Simulation summary

We ran DFT-r2SCAN on a substitutional Pt impurity at the Au site in Rb2AgAuH6 (I4/mmm) (1 in 4) and found that its lattice constant a is 5.828 Å, its unit-cell parameter c is 9.104 Å, its mean dopant-site bond length (CN = 4) is 1.666 Å and its atomic volume change ΔΩ/Ω0 is -4.214 %. We ran DFT-HSE06 on a substitutional Mo impurity at the In site in h-YInO3 (1 in 6) and found that its lattice constant a is 6.271 Å, its unit-cell parameter c is 12.21 Å, its mean dopant-site bond length (CN = 5) is 1.943 Å and its atomic volume change ΔΩ/Ω0 is -0.977 %. We ran DFT-HSE06 on a substitutional N impurity at the O site (site 7 of 8) in LaCuW2O8 (P-1) (1 in 16) and found that its lattice constant a is 7.160 Å, its unit cell dimension b is 7.399 Å, its unit-cell parameter c is 7.629 Å, its avg. dopant–NN distance is 1.761 Å and its atomic volume change ΔΩ/Ω0 is -1.111 %. When a substitutional Pt impurity at the Zn site in chalcopyrite ZnSnAs2 (I-42d) (1 in 8) is calculated with DFT-r2SCAN, the lattice constant a is 5.863 Å, the unit-cell parameter c is 11.79 Å, the mean dopant-site bond length (CN = 4) is 2.414 Å and the atomic volume change ΔΩ/Ω0 is 0.114 %.